DFT results

According to optB88-vdW, a C substitutional on N (CN) in La₂PtN₂ in I4/mmm (1 out of 10) has a computed gap between filled and empty levels of 0.000 eV.
At the vdW-DF2 level, a neutral Ni monovacancy (VNi) in CoFeNiO₄ in Imma (28-atom host supercell) (remark: doubtful: the moment doesn't fit the electron count, so bands are partly filled on this k-mesh) shows a computed gap between filled and empty levels of 0.000 eV.
According to r2SCAN meta-GGA, a Na substitutional on Nb (NaNb) in monoclinic YNbO₄ (1 out of 4) has a computed gap between filled and empty levels of 1.323 eV.
According to DFT-LDA, neutral antisite Ge on the Co sublattice (GeCo) in TiIrCoGe in I4̄m2 (32-atom host supercell) has a computed gap between filled and empty levels of 0.000 eV.
At the r2SCAN meta-GGA level, In₃Al₄AsSb₆ in Cm shows a computed gap between filled and empty levels of 0.143 eV.
According to DFT (PBEsol), Sn substituting for Sb in Ba3Sb2P in P-62m (12.5% Sn) (remark: doubtful: the moment doesn't fit the electron count, so bands are partly filled on this k-mesh) has a computed gap between filled and empty levels of 0.000 eV.
According to vdW-DF3-opt1, an Al substitutional on Ge (AlGe) in GeSb₄Se₄ in P3̄m1 (14.3% Al doping) has a computed gap between filled and empty levels of 0.000 eV.
At the DFT (PBEsol) level, a C substitutional on N (CN) (site 4 of 4) in Ta₄Nb₃N₇ in P6̄m2 (3.57% C doping) shows a computed gap between filled and empty levels of 0.000 eV.
At the DFT (PBEsol) level, S substituting for Se (site 4 of 8) in Cd4HgZn3Se8 in P3m1 (1 in 24) shows a computed gap between filled and empty levels of 0.162 eV.
According to r2SCAN meta-GGA, a Ba substitutional on Rb (BaRb) (5-fold site) in RbSO₂H in C2/m (1 out of 8) has a computed gap between filled and empty levels of 1.028 eV.
At the DFT-LDA level, a Ni substitutional on vanadium (Ni_V) in VN in I4₁md (1 out of 18) (remark: doubtful: the moment doesn't fit the electron count, so bands are partly filled on this k-mesh) shows a computed gap between filled and empty levels of 0.000 eV.
According to AM05, a neutral Sb monovacancy (VSb) (site 4 of 6) in InAl₅Sb₆ in P3m1 (48-atom host supercell) has a computed gap between filled and empty levels of 0.000 eV.
At the r2SCAN+rVV10 level, a Mn substitutional on In (MnIn) in zinc-blende InAs (6.25% Mn doping) shows a computed gap between filled and empty levels of 0.000 eV.
According to HSE06 hybrid DFT, Sr substituting for Ba (8-fold site) in Ba2Zr2O5 in P4/mmm (1 in 8) (remark: doubtful: the k-points may have missed a band edge, or a crossing of bands) has a computed gap between filled and empty levels of 0.147 eV.
At the DFT-LDA level, a Se substitutional on P (SeP) (next to 3 Ga and 1 In) in InGa₃P₂As₂ in R3m (1 out of 8) shows a computed gap between filled and empty levels of 0.000 eV.
According to rev-vdW-DF2, a N substitutional on O (NO) (next to 1 Cd, 2 Mg and 1 Sn) in Mg₃CdSn₂O₈ in Imm2 (1 out of 16) has a computed gap between filled and empty levels of 0.000 eV.
At the HSE06 hybrid DFT level, a Cd substitutional on Al (CdAl) in AlNbO₄ in I4₁md (1 out of 6) shows a computed gap between filled and empty levels of 2.008 eV, a net spin moment of the cell of 1 μB and a largest spin moment on one atom of 0.821 μB.
At the HSE06 hybrid DFT level, a Lu substitutional on Ca (LuCa) in SrCaGe in F4̄3m (1 out of 8) shows a computed gap between filled and empty levels of 0.000 eV.
According to r2SCAN+D3(BJ)-ATM, an As substitutional on O (AsO) (next to 1 Mg and 3 Nb) in Mg₃Nb₆O₁₁ in P3̄m1 (1 out of 22) has a computed gap between filled and empty levels of 0.000 eV.
At the HSE12s level, Cu substituting for Zn (next to 4 S) in CdZnSSe in P-4m2 (1 in 8) shows a computed gap between filled and empty levels of 1.298 eV, a net spin moment of the cell of 1 μB and a largest spin moment on one atom of 0.679 μB.
At the r2SCAN+rVV10 level, SnSi₄ in Imma shows a computed gap between filled and empty levels of 0.172 eV.
At the N12 level, a Mo substitutional on Mg (MoMg) in antifluorite Mg₂Ge in Fm3̄m (1 out of 32) shows a computed gap between filled and empty levels of 0.000 eV.
At the HISS level, a neutral O monovacancy (VO) (site 2 of 2) in Mg₂AlBiO₆ in R3 (40-atom host supercell) shows a computed gap between filled and empty levels of 2.623 eV.
According to DFT (PBEsol), neutral antisite P on the Ga sublattice (PGa) (site 3 of 4) in Ga₄Al₄N₇P in Cm (32-atom host supercell) has a computed gap between filled and empty levels of 0.000 eV.